Calculated properties

β-Si₃N₄(0001) with surface densities of 6.0 nm⁻² for NH₂ and 6.0 nm⁻² for NH, band of the rock of CH3 bonded to C (mixed with the rock of CH3 bonded to N; C-C stretch of CH3 bonded to C; the highest in wavenumber of 3 such; 2 modes per cell) at the reacting site after the step N-H* + Hf(NEtMe)4 → N-Hf(NEtMe)3* + HNEtMe, 1.5 nm² cell by r²SCAN+rVV10 (remark: not checked against measurements; the product may have lower forms) => infrared intensity per cell for polarization perpendicular to the surface 0.8 km/mol
HfO2 (Pca21), interstitial O, in its lowest form at each charge by HSE06 hybrid DFT (remark: not checked against measurements) => lowest eigenvalue of the elastic dipole tensor in charge state -2, with the Fermi level at the VBM (positive for lattice expansion) 3.0 eV, intermediate principal component of the defect elastic dipole in charge state -2, Fermi energy at the valence-band maximum, positive for a defect that expands the host 9.6 eV, largest principal elastic dipole component, q = -2, Fermi level referenced to and set at the VBM (positive sign for lattice dilation) 20.3 eV
the aqueous cleavage of the Al-O bond of [AlF2(H2O)3-OH2]⁺ by water, 3 further explicit waters, in pure water, water exchange by ωB97M-V/SMD//B3LYP-D4 (remark: this method missed its lab check; ωB97M-V's barriers on metals are below measured ones) => gas-phase electronic contribution to ΔG‡ at 25 °C 44.9 kJ mol⁻¹, continuum solvation contribution to the Gibbs energy of activation at 25 °C -8.3 kJ mol⁻¹, ZPE correction to the activation free energy at 25 °C -3.2 kJ mol⁻¹, thermal enthalpy term ΔH‡_therm of the Gibbs energy of activation at 25 °C 0.2 kJ mol⁻¹, −TΔ‡S (25 °C) -1.5 kJ mol⁻¹
the gas-phase dissociative electron attachment e⁻ + (SiF3)2O → SiF3O + SiF3⁻, parent molecule: hexafluorodisiloxane by PBE0-D3(BJ)//ωB97X-D3(BJ) (remark: not checked against measurements) => thermochemical onset at 0 K 3.88 eV
EI fragmentation of gaseous B(PH₃) to B⁺ (B(PH₃) + e⁻ → B⁺ + PH₃ + 2e⁻) by r²SCAN-D4//ωB97X-D3(BJ) (remark: not checked against measurements; a ground state's spin is unsure) => thermochemical onset at 0 K 9.51 eV
Cu_2 cluster on the clean InP(110) surface, unreacted with the surface by DFT (PBEsol) (remark: the same calculation in r2SCAN+rVV10 missed its lab check; rests on an intact structure that is metastable against reacting with the surface) => energy of the heaped or upright form less the flat-lying form 0.84 eV
the gas-phase reaction [ZnMeEt]2 → 2 ZnMeEt by ωB97M-V//PBE0-D3(BJ) (remark: not checked against measurements; the dimer is a loose pair) => enthalpy of dissociation at 298 K 19.2 kJ mol⁻¹, ΔG (298 K, 1 bar) -32 kJ mol⁻¹, ΔG (500 K, 1 bar) -71 kJ mol⁻¹, ΔG (700 K, 1 bar) -109 kJ mol⁻¹
reaction MoO2Cl2(g) + CH3OH(g) → Mo(s) + HCHO(g) + O2(g) + 2 HCl(g) by RPBE//rev-vdW-DF2 (remark: this method missed its lab check, putting depositions too far uphill) => reaction energy from total electronic energies 6.55 eV, reaction free energy at 200 °C with each gas at 1 bar 5.03 eV, reaction free energy at 300 °C with each gas at 1 bar 4.78 eV, reaction free energy at 400 °C with each gas at 1 bar 4.52 eV